At the r2SCAN+rVV10 with HSE06 band edges level, Im-3m Cr(100) on Pm-3m BaZrO3(100) (remark: this method failed a lab check: a barrier's change between two metals on one substrate) shows a φ_Bn of 0.458 eV and a φ_Bp of 4.22 eV. According to r2SCAN+rVV10 with HSE06 band edges, fcc gold (111) on cubic lithium sulfide (111) (remark: this method failed a lab check: a barrier's change between two metals on one substrate) has a φ_Bn of 2.53 eV and a φ_Bp of 1.80 eV. According to r2SCAN+rVV10 with HSE06 band edges, tetragonal Pt3Ge (101) on hexagonal beryllium oxide (0001)A (remark: this method failed a lab check: a barrier's change between two metals on one substrate) has a φ_Bn of 6.14 eV and a φ_Bp of 3.46 eV. At the r2SCAN with HSE06 band edges level, Pt on InGaP2(001) (remark: this method failed a lab check: a barrier's change between two contacts on one III–V crystal; this method failed a lab check: a barrier's change between two nitrides or other such compounds on Si or Ge) shows a φ_Bn of 0.964 eV and a φ_Bp of 0.769 eV. According to r2SCAN+rVV10 with HSE06 band edges, Fm-3m Au(100) on Cmc21 Ag2GeS3(110) (remark: this method failed a lab check: a barrier's change between two metals on one substrate) has a φ_Bn of 0.768 eV and a φ_Bp of 0.853 eV. According to r2SCAN with hybrid band edges, amorphous La0.6P0.4O1.16N0.5 on 4H-SiC (remark: a learned potential made the glass; this method failed a lab check: barrier for electrons) has an electron barrier height of 1.33 eV. According to r2SCAN+rVV10 with HSE06 band edges, the molybdenum (110)/β-gallia-structured gallium oxide (100) interface has a φ_Bn of 0.0388 eV. According to r2SCAN+rVV10 with HSE06 band edges, bcc chromium (100) on hexagonal silicon nitride (10-10) (remark: this method failed a lab check: a barrier's change between two metals on one substrate) has a φ_Bn of 3.47 eV and a φ_Bp of 2.32 eV. According to r2SCAN+rVV10 with HSE06 band edges, P6/mmm HfB2(11-20) on P63mc AlN(11-20), fit 3 (remark: this method failed a lab check: a barrier's change between two metals on one substrate) has a φ_Bn of 1.52 eV and a φ_Bp of 4.12 eV. At the r2SCAN+rVV10 with HSE06 band edges level, fcc aluminum (111) on rhombohedral barium hexafluorostannate (10-10), coincidence cell 4 (remark: this method failed a lab check: a barrier's change between two metals on one substrate) shows a φ_Bn of 0.291 eV and a φ_Bp of 7.46 eV. According to r2SCAN+rVV10 with HSE06 band edges, orthorhombic Pd7Se4 (100) on cubic magnesium sulfide (100) (remark: this method failed a lab check: a barrier's change between two metals on one substrate) has a φ_Bn of 1.53 eV and a φ_Bp of 2.30 eV. At the r2SCAN with HSE06 band edges level, titanium aluminide/gallium phosphide (001) (remark: this method failed a lab check: a barrier's change between two contacts on one III–V crystal; this method failed a lab check: a barrier's change between two nitrides or other such compounds on Si or Ge) shows a φ_Bn of 0.981 eV and a φ_Bp of 1.25 eV. At the r2SCAN+rVV10 with HSE06 band edges level, cubic iron (100) on trirutile magnesium antimonate (001) (remark: this method failed a lab check: a barrier's change between two metals on one substrate) shows a φ_Bn of 0.488 eV and a φ_Bp of 2.78 eV. According to r2SCAN+rVV10 with HSE06 band edges, marcasite-type nickel diantimonide (110) on trirutile zinc antimonate (101), coincidence cell 2 (remark: this method failed a lab check: a barrier's change between two metals on one substrate) has a φ_Bn of -0.0435 eV and a φ_Bp of 2.86 eV. According to r2SCAN+rVV10 with HSE06 band edges, C15 YRh2 (110) on cubic magnesium sulfide (100), coincidence cell 2 (remark: this method failed a lab check: a barrier's change between two metals on one substrate) has a φ_Bn of 1.57 eV and a φ_Bp of 2.26 eV. At the r2SCAN+rVV10 with HSE06 band edges level, P4/nmm ZrSiS(001) on Pmc21 AlGaN2(010) [wurtzite (10-10)] (remark: this method failed a lab check: a barrier's change between two metals on one substrate) shows a φ_Bn of 1.91 eV and a φ_Bp of 2.47 eV. At the r2SCAN+rVV10 with HSE06 band edges level, Cmcm YGe(010) on R-3m CdCl2(0001) (remark: this method failed a lab check: a barrier's change between two metals on one substrate) shows a φ_Bn of 0.304 eV and a φ_Bp of 4.56 eV. According to r2SCAN with hybrid band edges, the Zr0.6Ca0.4O1.6/4H-SiC insulator-semiconductor interface (remark: a learned potential made the glass; this method failed a lab check: barrier for electrons) has an electron barrier height of 0.328 eV. According to r2SCAN+rVV10 with HSE06 band edges, monolayer antimonene on TaC(100) (remark: this method failed a lab check: a barrier's change between two contacts, against spectra) has a φ_Bn of 0.528 eV and a φ_Bp of 0.942 eV. At the r2SCAN+rVV10 with HSE06 band edges level, pyrite-type copper disulfide (110) on antifluorite potassium telluride (110) (remark: this method failed a lab check: a barrier's change between two metals on one substrate) shows a φ_Bn of 1.96 eV and a φ_Bp of 0.820 eV. According to r2SCAN+rVV10 with HSE06 band edges, hexagonal Pt2B (0001) on cubic silicon (111) (remark: this method failed a lab check: a barrier's change between two metals on one substrate) has a φ_Bn of 0.925 eV and a φ_Bp of 0.191 eV. According to r2SCAN with HSE06 band edges, silver/germanium (110) has a φ_Bn of 0.635 eV and a φ_Bp of 0.0177 eV. When Ag on Ge is measured, the Schottky barrier for electrons is 0.54 eV (300 K, n-type). According to r2SCAN+rVV10 with HSE06 band edges, Cmcm CrB(010) on F-43m BeS(110) (remark: this method failed a lab check: a barrier's change between two metals on one substrate) has a φ_Bn of 1.61 eV and a φ_Bp of 2.46 eV. At the r2SCAN+rVV10 with HSE06 band edges level, 1T-PdTe2 (0001) on zinc-blende aluminum antimonide (110) (remark: this method failed a lab check: a barrier's change between two metals on one substrate) shows a φ_Bn of 1.04 eV and a φ_Bp of 0.519 eV. At the r2SCAN with HSE06 band edges level, Y on SiGe(001) shows a φ_Bn of 0.232 eV and a φ_Bp of 0.802 eV. At the r2SCAN+rVV10 with HSE06 band edges level, cubic FeCo (110) on cubic zinc selenide (110) (remark: this method failed a lab check: a barrier's change between two metals on one substrate) shows a φ_Bn of 0.356 eV and a φ_Bp of 1.99 eV. According to r2SCAN+rVV10 with HSE06 band edges, orthorhombic hafnium disilicide (021) on rock-salt magnesium oxide (100) (remark: this method failed a lab check: a barrier's change between two metals on one substrate) has a φ_Bn of 3.30 eV and a φ_Bp of 3.39 eV. According to r2SCAN with HSE06 band edges, Y3Si5/beryllium telluride (110) (remark: this method failed a lab check: a barrier's change between two contacts on one III–V crystal; this method failed a lab check: a barrier's change between two nitrides or other such compounds on Si or Ge) has a φ_Bn of 1.86 eV and a φ_Bp of 0.549 eV. According to r2SCAN+rVV10 with HSE06 band edges, V(110) on MgO(001) (rock salt structure) has a φ_Bn of 2.43 eV. At the r2SCAN+rVV10 with HSE06 band edges level, orthorhombic titanium digermanide (001) on cubic calcium selenide (100) (remark: this method failed a lab check: a barrier's change between two metals on one substrate) shows a φ_Bn of 1.02 eV and a φ_Bp of 1.83 eV. According to r2SCAN+rVV10 with HSE06 band edges, fcc platinum (110) on cubic cesium lead fluoride (110) (remark: this method failed a lab check: a barrier's change between two metals on one substrate) has a φ_Bn of 2.09 eV and a φ_Bp of 0.671 eV. At the r2SCAN+rVV10 with HSE06 band edges level, P63/mmc La(0001) on Pmc21 AlGaN2(110) [wurtzite (10-10)], fit 2 (remark: this method failed a lab check: a barrier's change between two metals on one substrate) shows a φ_Bn of 1.55 eV and a φ_Bp of 2.84 eV.